Simulation summary

Formula & Symmetry & Functional & Result \\
\hline
Rb$_{2}$GeO$_{2}$Se & C2/m, #12 & r2SCAN+rVV10 & electron mass (at 14° from the normal to the bc plane) 0.30 m_e; electron mass (at 14° from c) 0.49 m_e; electron mass (along b) 0.50 m_e \\
Na$_{2}$LiTaSe$_{4}$ & P$\bar{4}$2m, #111 & r2SCAN+rVV10 & electrons per atom (filled shells, Ta 5d) 3.7; electrons per atom (filled shells, Se 4p) 4.8; band centre from the valence band top (filled shells, Se 4p) -1.27 eV \\
La$_{3}$Cu$_{4}$ & Cmcm, #63 & DFT (r2SCAN) & reflectance (450 nm) 51 %; reflectance (550 nm) 67 %; reflectance (633 nm) 67 %; reflectance (650 nm) 67 % \\
Sr2(PO4)I & P21/c & DFT (r2SCAN) & electron effective mass 0.42 m_e \\
NH$_{4}$V(HPO$_{3}$)$_{2}$ & Cmc2$_{1}$, #36 & r2SCAN+U+rVV10 & electron mass (along a) 6.7 m_e \\
Na$_{2}$SrUF$_{8}$ & I$\bar{4}$m2, #119 & r2SCAN+U & mean Bader basin volume (Na) 8.5 Å³; mean Bader basin volume (Sr) 15.9 Å³; mean Bader basin volume (U) 16.2 Å³; mean Bader basin volume (F) 15.4 Å³ \\
CuCoRhF$_{6}$ & Pc, #7 & r2SCAN+U & calculated whole band gap of the insulating spin 1.46 eV \\
Mg$_{7}$In & I4/mmm, #139 & DFT (r2SCAN) & volume 22.5 Å³/atom \\
La$_{2}$VRh$_{3}$As$_{4}$ & P$\bar{4}$m2, #115 & DFT (r2SCAN) & magnetic moment 0.00 μB/atom \\
C9H12Cl2NO4P & P-1 & r2SCAN+rVV10 & hole mass (at 17° from c) 9.9 m_e; hole mass (at 12° from [1−10]) 22 m_e; hole mass (at 25° from the normal to the bc plane) 40 m_e \\
CaNi$_{2}$Ge$_{2}$ & I4/mmm, #139 & DFT (r2SCAN) & shear modulus 45.1 GPa; Young's modulus 117 GPa; Poisson ratio 0.30; density 6.15 g/cm³; hydrostatic bulk modulus 97.4 GPa; universal anisotropy index 0.37 \\
GaZr4S8 & F-43m & DFT (r2SCAN) & permittivity at 633 nm (ε1) 3.9; permittivity at 633 nm (ε2) 0.91 \\
ScZrCSe & P$\bar{6}$m2, #187 & DFT (r2SCAN) & states at the Fermi level 0.48 per eV per atom \\
CuCrAsO$_{6}$ & P4$_{2}$nm, #102 & r2SCAN+U & mean Bader charge (Cu) 1.51 e; mean Bader charge (Cr) 2.13 e; mean Bader charge (As) 2.92 e; mean Bader charge (O) -1.09 e \\
Ni3In2Se2 & R-3m & DFT (r2SCAN) & colour CIELAB (L*) 72; colour CIELAB (a*) -1; colour CIELAB (b*) 3; colour CIELAB (C*) 3 \\
C$_{12}$H$_{22}$ClNO$_{4}$ & P2$_{1}$, #4 & hybrid DFT (HSE06) & calculated band gap 6.30 eV \\